First-principles data

orthorhombic HfZrNi2 (Pmma) was studied in DFT-r2SCAN, where its average energy of a set of vacancies equals 2.22 eV.